We ran transition-state theory on r²SCAN+rVV10 on the reaction MoOCl4 → MoCl4* + O* at a full inhibitor layer of butanal (bound by butanal → C4H7O* + ½ H2; 5.9 per nm²) on clean (110) facet of Mo (10 Pa gas pressure, 1.54 nm² cell) (remark: not checked against measurements; a product has no bond to the surface, and might desorb; an unconfirmed saddle; each molecule is taken to wait as the bound ion; its electronic state is in doubt; with estimated vibrations) and found that its lg(k_rev/s⁻¹), T = 400 °C is -0.6. We ran optB88-vdW//rev-vdW-DF2 on the (100) surface of Mo5Si3 (space group I4/mcm) (outer planes as cut: Mo2/Mo2/Si2/Mo2 at depths of 0.0/0.5/1.0/1.9 Å, axes: 9.7 × 9.7 × 4.9 Å) (remark: not checked against measurements) and found that its work function is 4.40 eV. When SiMe2(NMe2)2 adsorbed on fluorinated wurtzite ZnO(10-10), with 11.9 F per nm² (intact molecule, surface coverage 0.75 nm^-2) is calculated with r²SCAN+rVV10 (remark: the surface is metastable, as it has a lower form; a bond of the surface opens), the surface distortion energy is 1.08 eV, the adsorbate contribution to the deformation energy is 0.50 eV, the interaction energy between the distorted adsorbate and distorted surface is -3.32 eV and the adsorption energy contribution from nonlocal vdW correlation is -0.54 eV. When HNMe2 adsorbed on diamond(100)-(2×1), with one H on each dimer atom (intact molecule, surface coverage 0.99 nm^-2) is calculated with r²SCAN+rVV10 (remark: not checked against measurements), the adsorption energy, defined as E(adsorbate/surface) − E(surface) − E(free adsorbate) is -0.30 eV. We ran r²SCAN+rVV10 on the etch step (*N)SnF3 + H2O(g) → *NH + SnF3(OH)(g) (H2O breaking the last Sn-N back bond; once the site has reacted with 2 HF; Sn in place of the reacting Si atom; the site also has a dative bond to *NH; the site also has a dative bond to *NH2) on β-Si3N4(0001) with a mixed termination of 6.0 NH2 nm⁻² and 6.0 NH nm⁻² (simulation cell of 1.50 nm²) and found that its N–H distance of the newly created bond at the product geometry is 1.02 Å. We ran harmonic transition-state theory on RPBE//rev-vdW-DF2 on the elementary step Al(CH3CH(CH2)CH3)I* → CH3CH(CH2)CH3* + AlI* over Al3Sc(111) (Al/Sc-terminated) and found that its base-10 logarithm of the forward reaction rate constant in s⁻¹ at 200 °C is -0.3, its base-10 logarithm of the forward reaction rate constant in s⁻¹ at 300 °C is 2.0, its base-10 logarithm of the forward reaction rate constant in s⁻¹ at 400 °C is 3.6 and its log10(k_rev/s⁻¹) at 300 °C, per site at unit coverages is 5.7. We ran rev-vdW-DF2 on the H-transfer step from adsorbed CHC(C)NH2 to the Co(0001) surface, CHC(C)NH2* → CC(C)NH2* + H* and found that its carbon-hydrogen distance in the activated complex (bond being broken) is 1.70 Å, its imaginary frequency of the transition state (magnitude, rigid slab) is 756 1/cm, its Bader charge on the adsorbate in the transition state (net) is -0.91 e and its zero-point energy correction to the forward activation energy is -0.14 eV. When an O atom (bonded to 2 In and 1 Ga; 3.36 Å from the defect) at interstitial H (charge -1; as a hydroxyl; nearest metals Ga at 2.5 Å, In at 2.5 Å, Ga at 2.5 Å, Ga at 2.8 Å and In at 2.9 Å) in a-In-Ga-O (cation ratio In:Ga = 1:5) is calculated with HSE06 on r²SCAN geometries (remark: such values missed their lab check; a learned potential made the glass; metals trap two of the electrons, and in HSE06 such forms are almost never as stable as charge +1), the ¹⁷O quadrupolar coupling constant C_Q is 5.27 MHz. When Co substituting for Al at the (211) twin boundary in θ-CuAl2 (2.71 solute atoms/nm²) is calculated with PBEsol (remark: may include another fault beside the boundary; the functionals differ on the solute's moment), the Co solute magnetic moment is 0.00 Bohr magnetons. We ran r²SCAN+rVV10 on the reaction Si-O + NH3 → Si-NH2 + H-O of one molecule with one Si-O bond in BPSG oxide with atomic ratios B/Si = 3/14 and P/Si = 2/14 (simulation cell Si28B6P4O75) (minimum over the sampled bonds of this type) (remark: barely checked against measurements; the glass is a bond-switching model; probably about 0.2 eV too low, to judge by coupled cluster on molecules) and found that its ETS (vs. free gas + empty glass) is 0.10 eV. We ran r²SCAN+rVV10 on AlMe2Cl adsorbed on hydroxylated bixbyite Y2O3(111), with 3.1 bridging OH per nm² (intact molecule, surface coverage 0.52 nm^-2) and found that its net atoms-in-molecules (Bader) charge on the adsorbate is -0.01 e and its adsorbate-induced shift of the vacuum level is 0.55 eV. When gaseous MoCl4(OtBu)⁺ (singlet, rearranged, cation of: (tert-butoxo)tetrachloromolybdenum) is calculated with ωB97X-D3(BJ), the Hirshfeld charge on Mo is 0.85 e, the least positive chlorine partial atomic charge (Hirshfeld) is -0.03 e and the most positive Hirshfeld charge on a single Cl atom is 0.04 e. When Pd at the Ru position in RuAl (space group Pm-3m, No. 221) (chemical potentials bounded by the elemental phases or spontaneous vacancy formation, competing compounds not considered) is calculated with PBEsol on r²SCAN geometries (remark: not checked against measurements), the heat of solution of bulk palladium at the Ru-rich limit is -1.03 eV and the heat of solution of bulk palladium at the Al-rich limit is -2.28 eV. We ran RPBE on the Σ61 (11 1 0)[001] symmetric tilt grain boundary in bcc Ta (remark: not checked against measurements) and found that its work of separation of the interface is 3.93 J/m2. When the reaction Si(OH)3-OZr(OH)3 + OH⁻ (aqueous Si–O cleavage, Zr silicate cluster model) (extra explicit waters: 3, etchant: 1 M, mechanism: associative) is calculated with ωB97M-V/SMD//B3LYP-D4 (remark: this method missed its lab check; the metal has fewer neighbors than in many solids, so may react far more easily than its film; the metal may hold too few waters; forms with a further bridge, which can be much lower, were left out), the ΔG‡(25 °C, largest rise from reactants or any earlier minimum) is 76.5 kJ/mol and the common logarithm of the transition-state theory (TST) rate per bond per second in 1 molar etchant at 25 °C is -0.6. We ran PBEsol on the band of the bend of OH bonded to two Sr and Ti (the higher in wavenumber of 2 such; 4 modes per cell) on hydroxylated tetragonal SrTiO3(001), SrO-ended, with 3.3 OH that bridge two Sr and 3.3 lattice OH per nm² (in-plane cell area of 1.2 nm²) (remark: such values missed their lab check in r2SCAN+rVV10; the real surface's full reconstruction is left out) and found that its ω_harm (intensity-weighted mean) is 1227 1/cm. When gaseous Mn(CO)⁻ (quintet, anion of: carbonylmanganese) is calculated with r²SCAN-D4//ωB97X-D3(BJ), the electronic energy of the S = 3 state relative to the S = 2 state is 0.41 eV. We ran CCSD(T)//ωB97X-D3(BJ) on gaseous GeCl(NH2)3 (name: triaminochlorogermane) (remark: not checked against measurements) and found that its ionisation energy (vertical) is 10.08 eV, its ionization energy (adiabatic) is 9.10 eV, its adiabatic electron affinity is 0.01 eV and its negative-ion vertical detachment energy is 2.26 eV. We ran CCSD(T)//ωB97X-D3(BJ) on the polar dissociation of an isolated IrFCl2 molecule to IrCl2⁺ and F⁻ by electron impact (remark: not checked against measurements) and found that its thermochemical reaction threshold ΔE(0 K) is 9.79 eV. We ran r²SCAN on thallium at the Σ7 (321)[-111] symmetric tilt grain boundary in fcc gold (solute coverage of one atom per 0.95 nm²) (remark: only its sign was checked against measurements) and found that its Δ(2γ_int) per solute atom in the Rice-Wang model, solute in the as-cleaved position (negative = embrittling) is -0.80 eV and its segregation-induced change in ideal work of fracture per unit area, solute staying at its as-cleaved site is -0.13 J/m2. When a Ga atom (bonded to 4 O and 1 H; to 4 O without the defect; 1.77 Å from the defect) at an O vacancy holding two H (charge +2; as one H on metal and a hydroxyl; the missing O was bonded to 2 Ga and 1 Zn; nearest metals Ga at 2.0 Å, Zn at 2.1 Å, Ga at 2.5 Å, Ga at 3.1 Å and In at 3.4 Å) in amorphous InGaZnO4 is calculated with HSE06 on r²SCAN geometries (remark: such values missed their lab check; a learned potential made the glass), the ⁷¹Ga quadrupolar coupling constant C_Q is -16.2 MHz. We ran LAK on r²SCAN geometries on a Zn atom (bonded to 4 O; 2.58 Å from the defect) at interstitial H (charge -1; as H on metal; nearest metals Zn at 1.7 Å, Zn at 1.8 Å, Zn at 2.5 Å, Zn at 2.6 Å and Zn at 3.0 Å) in a-In-Zn-O (cation ratio In:Zn = 1:3) (remark: such values missed their lab check; a learned potential made the glass; usually not the lowest form at this charge; includes a lasting rearrangement of the glass; the sign means little, as η is near 1) and found that its ⁶⁷Zn C_Q is 20.7 MHz. When MoOCl4 adsorbed on pristine amorphous HfO2 (A = 1.19 nm² per cell) is calculated with transition-state theory on HSE06-D3(BJ)//r²SCAN+rVV10 (remark: not checked against measurements; one patch of a glass that a learned potential made; the adsorbed molecule has a nearly broken bond), the Arrhenius activation energy for molecular desorption (250 °C) is 2.91 eV, the common logarithm of k_des in s⁻¹ for the molecularly adsorbed species leaving intact at 150 °C is -17.0, the common logarithm of k_des in s⁻¹ for the molecularly adsorbed species leaving intact at 250 °C is -10.4, the common logarithm of k_des in s⁻¹ for the molecularly adsorbed species leaving intact at 350 °C is -5.9 and the common logarithm of k_des in s⁻¹ for the molecularly adsorbed species leaving intact at 450 °C is -2.7. When (Al,Ti):HfO2, tetragonal P42/nmc, 6.25% Al plus 3.12% Ti cation-site substitution with compensating vacancies on 1.56% of O sites (fully relaxed, single Hf29Al2TiO63 SQS) is calculated with r²SCAN+rVV10 (remark: this method missed its lab check; the tetragonal cell is distorted, and is tetragonal only on average), the εr^S (static, mean) is 27.1, the lowest principal clamped static permittivity ε^S is 19.4, the second-largest principal static permittivity at constant strain is 30.4 and the largest principal static dielectric constant at fixed strain is 31.6. When one Al atom on free-standing pristine hexagonal bilayer SiO2 (where it lands, in a periodic sheet of 84 atoms) is calculated with HSE06+rVV10 on r²SCAN+rVV10 geometries, the absolute HOMO level on the vacuum scale, atom side is -3.40 eV and the lowest unoccupied molecular orbital (LUMO) energy with respect to the vacuum on the atom's side of the sheet is -2.38 eV. We ran ωB97M-V//ωB97X-D3(BJ) on gaseous MoCp⁺ (triplet, cation of: (cyclopentadienyl)molybdenum) (remark: the singlet is spin-contaminated, so the true gap is probably about twice this) and found that its E(singlet) − E(triplet) is 0.25 eV. When the etch step *Al + *NH2 + HCl(g) → *Al-Cl + NH3(g) (HCl turning NH2 into NH3) on AlN(10-10), with one NH2 on each top Al and one H on each top N (0.93 nm² cell) is calculated with r²SCAN+rVV10 (remark: not checked against measurements), the ΔE (separated reactants → separated products) is -0.90 eV and the energy of the separated products relative to the separated reactants for the best site found is -1.03 eV. When Nb3 cluster on W(110) (lowest total energy among the structures sampled, no cluster-surface reaction) is calculated with RPBE (remark: the same calculation in r2SCAN+rVV10 missed its lab check), the Eb = [n E_adatom/slab − E_cluster/slab − (n − 1) E_slab]/n is 0.31 eV, the energy to remove one atom from the cluster as an isolated adatom is 0.55 eV, the E_form per atom (vs. bulk metal) is 0.09 eV and the binding energy per atom relative to free atoms (positive = bound) is 6.30 eV. We ran r²SCAN+rVV10 on a C atom (in C9H24HfN3; bonded to 3 H and N; one of 3 alike) of the adsorbed product of the step Ge-H* + Hf(NEtMe)4 → Ge-Hf(NEtMe)3* + HNEtMe on Ge(100)-(2×1), with one H on each dimer atom (coverage 0.78 per nm²) (remark: the product may have lower forms) and found that its d_min(C–H) is 1.10 Å, its longest C-H bond distance is 1.11 Å, its C-N bond distance is 1.45 Å and its z coordinate relative to the highest non-hydrogen atom of the slab without adsorbate is 1.9 Å. We ran PBEsol ΔSCF on r²SCAN+rVV10 geometries on a Cl atom (in ClH2OSi; bonded to Si) of the adsorbed product of the step O-SiHCl2* + H2O → O-SiHCl(OH)* + HCl (earlier: SiHCl3 binds at O-H and loses Cl as HCl) on α-cristobalite SiO2(101) slab with single (Q3) silanols at a coverage of 4.9 nm⁻² (θ = 0.61 nm⁻²) (remark: its lab check passed, but had no case like this; the product may have lower forms) and found that its BE(Cl 2p3/2) relative to E_vac of the surface prior to adsorption (single-line experimental calibration) is 205.75 eV. When an interstitial vanadium atom in Si-I (net spin moment: 4 μB for charge +1, 5 μB for charge 0) is calculated with HISS + one-dimensional multiphonon theory with HSE06 coupling (remark: the spin is unsure; this level is far from its measurements; other routes probably dominate; such values missed their lab check badly, and real capture can be far faster), the direct NMP electron capture cross section, 300 K, charge state +1 is 2.6e-15 cm². When gaseous IrCl2(NH2)⁺ (cation of: amidodichloroiridium) is calculated with ωB97M-V//ωB97X-D3(BJ), the multiplicity of the electronic ground state is 2.